Computed values

| Crystal | Symmetry | Case | Functional | Remark | Result |
|---|---|---|---|---|---|
| theta-alumina | - | Al vacancy (V_{Al}), at the Al site with 4 O neighbors (average distance 1.77 Å), spin moment 3 μB in the 0 charge state and 2 μB in the -1 charge state | HSE06 hybrid DFT | the spin is unsure; such energies were too low in their lab check | Eem for electron capture at q = 0 (vertical, if radiative) 3.88 eV; optical ionization energy (vertical) for hole detrapping from charge 0 2.70 eV |
| zinc blende gallium phosphide | - | Cl dopant on a P site (Cl_{P}), N↑ − N↓ equivalent to 1 μB at q = +1 and 0 μB at q = 0 | HISS | one charge is never the lowest (negative U); such values missed their lab check | Eem for electron capture at q = +1 (vertical, if radiative) 0.23 eV; vertical optical ionization energy, electron to the conduction band, initial charge state 0 2.34 eV; vertical emission energy for radiative capture of a hole by the defect in charge state 0 0.20 eV; optical ionization energy (vertical) for hole detrapping from charge +1 2.31 eV |
| zirconium silicate (ZrSiO₄) | I4₁/amd, tetragonal | N dopant on an O site (N_{O}), overall spin moment 2 μB when the defect charge is +3, 1 μB when it is +2, metastable arrangement when it is +2 | r2SCAN meta-GGA | one charge is never the lowest (negative U); the same atoms are lower as another defect; such energies were too low in their lab check | Eem for electron capture at q = +3 (vertical, if radiative) 2.59 eV; optical ionization energy (vertical) for hole detrapping from charge +3 2.64 eV |
| rock salt magnesium oxide | - | Zr dopant on a Mg site (Zr_{Mg}), N↑ − N↓ equivalent to 0 μB at q = +2 and 1 μB at q = +1 | r2SCAN meta-GGA | such energies were too low in their lab check | Eem for electron capture at q = +2 (vertical, if radiative) 0.28 eV; vertical optical ionization energy, electron to the conduction band, initial charge state +1 2.76 eV; vertical emission energy for radiative capture of a hole by the defect in charge state +1 2.93 eV; optical ionization energy (vertical) for hole detrapping from charge +2 5.41 eV |
| zinc blende aluminum arsenide | F4̄3m, cubic | Cr dopant on an Al site (Cr_{Al}), N↑ − N↓ equivalent to 2 μB at q = +1 and 3 μB at q = 0 | HSE06 hybrid DFT | may be a broken-symmetry spin state; such energies were too low in their lab check | Eem for electron capture at q = +1 (vertical, if radiative) 1.55 eV; vertical optical ionization energy, electron to the conduction band, initial charge state 0 1.93 eV; vertical emission energy for radiative capture of a hole by the defect in charge state 0 0.15 eV; optical ionization energy (vertical) for hole detrapping from charge +1 0.53 eV |
| zinc blende indium phosphide | - | In-on-P antisite (In_{P}), N↑ − N↓ equivalent to 3 μB at q = +1 and 2 μB at q = 0 | HSE06 hybrid DFT | such energies were too low in their lab check | Eem for electron capture at q = +1 (vertical, if radiative) 0.39 eV; vertical optical ionization energy, electron to the conduction band, initial charge state 0 0.92 eV; vertical emission energy for radiative capture of a hole by the defect in charge state 0 0.43 eV; optical ionization energy (vertical) for hole detrapping from charge +1 0.96 eV |
| HfZrO4 | Pc | Si on Hf's site next to a vacancy of O, on the O site with 2 Hf + 1 Zr neighbours at a mean 2.11 Å, net spin 0 μB at charge +2 and 1 μB at charge +1 | DD-r2SCAN | one charge is never the lowest (negative U); the host also self-traps holes; such values missed their lab check | vertical emission energy for radiative capture of a hole by the defect in charge state +1 3.24 eV; optical ionization energy (vertical) for hole detrapping from charge +2 5.77 eV |
| anatase titanium dioxide | - | Ni dopant on a Ti site (Ni_{Ti}), N↑ − N↓ equivalent to 0 μB at q = 0 and 1 μB at q = -1 | DD-r2SCAN | the same atoms are lower as another defect; such values missed their lab check | Eem for electron capture at q = 0 (vertical, if radiative) 1.76 eV; vertical optical ionization energy, electron to the conduction band, initial charge state -1 3.66 eV |
| wurtzite ZnO | P63mc | Ru on Zn's site, net spin 1 μB at charge +3 and 0 μB at charge +2 | HSE06 hybrid DFT | such energies were too low in their lab check | Eem for electron capture at q = +3 (vertical, if radiative) 1.46 eV; optical ionization energy (vertical) for hole detrapping from charge +3 1.08 eV |
| rhombohedral lanthanum aluminate | - | Cu dopant on an Al site (Cu_{Al}), N↑ − N↓ equivalent to 0 μB at q = +2 and 1 μB at q = +1 | HSE06 hybrid DFT | the spin is unsure; a lower electronic state was found; such energies were too low in their lab check | Eem for electron capture at q = +2 (vertical, if radiative) 4.47 eV; optical ionization energy (vertical) for hole detrapping from charge +2 1.00 eV |
| beta-silicon nitride | P6₃/m, hexagonal | C dopant on a Si site paired with a N vacancy (C_{Si}–V_{N}), at the N site with 3 Si neighbors (average distance 1.73 Å), spin moment 0 μB in the +3 charge state and 1 μB in the +2 charge state | HSE06 hybrid DFT | one charge is never the lowest (negative U); such energies were too low in their lab check | Eem for electron capture at q = +3 (vertical, if radiative) 2.60 eV; optical ionization energy (vertical) for hole detrapping from charge +3 3.16 eV |
| diamond-cubic germanium | Fd3̄m, cubic | Si–vacancy pair (Si_{Ge}–V_{Ge}), overall spin moment 0 μB when the defect charge is 0, 1 μB when it is -1, metastable arrangement when it is -1 | HSE06 hybrid DFT | the spin is unsure; the pair isn't bound at some charges; depends on the cell's size; such energies were too low in their lab check | Eem for electron capture at q = 0 (vertical, if radiative) 0.54 eV; vertical optical ionization energy, electron to the conduction band, initial charge state -1 0.62 eV; vertical emission energy for radiative capture of a hole by the defect in charge state -1 0.17 eV; optical ionization energy (vertical) for hole detrapping from charge 0 0.26 eV |
| wurtzite gallium nitride | - | B dopant on a Ga site paired with a N vacancy (B_{Ga}–V_{N}), N↑ − N↓ equivalent to 0 μB at q = +3 and 1 μB at q = +2 | r2SCAN meta-GGA | one charge is never the lowest (negative U); such energies were too low in their lab check | Eem for electron capture at q = +3 (vertical, if radiative) 1.11 eV; optical ionization energy (vertical) for hole detrapping from charge +3 1.25 eV |
| IGZO (InGaZnO₄) | P2/m, monoclinic | Mg dopant on a Zn site paired with a Zn-on-Ga antisite (Mg_{Zn}–Zn_{Ga}), no cation disorder, net spin moment per supercell 1 μB in charge state 0 and 0 μB in charge state -1 | HISS | such values missed their lab check | Eem for electron capture at q = 0 (vertical, if radiative) 1.58 eV; vertical optical ionization energy, electron to the conduction band, initial charge state -1 3.97 eV; vertical emission energy for radiative capture of a hole by the defect in charge state -1 0.08 eV; optical ionization energy (vertical) for hole detrapping from charge 0 2.46 eV |
| alpha-quartz GeO2 | P3121 | Mg on Ge's site, net spin 1 μB at charge -1 and 0 μB at charge -2 | HSE06 hybrid DFT | such energies were too low in their lab check | Eem for electron capture at q = -1 (vertical, if radiative) 1.55 eV; vertical optical ionization energy, electron to the conduction band, initial charge state -2 3.61 eV; vertical emission energy for radiative capture of a hole by the defect in charge state -2 1.98 eV; optical ionization energy (vertical) for hole detrapping from charge -1 4.04 eV |
| monoclinic HfO2 | P21/c | W on Hf's site next to a vacancy of O, on the O site with 3 Hf neighbours at a mean 2.08 Å, net spin 2 μB at charge 0 and 3 μB at charge -1, in a metastable form at charge 0 | HISS | such values missed their lab check | Eem for electron capture at q = 0 (vertical, if radiative) 0.52 eV; vertical optical ionization energy, electron to the conduction band, initial charge state -1 2.70 eV |